Simulation summary

HSE06 gives CaLu₂O₂F₄ (space group P3̄m1, no. 164) a calculated minimum direct band gap of 7.04 eV, a mass density of 7.15 g cm⁻³ and a ΔE vs. competing phases of 27 meV per atom.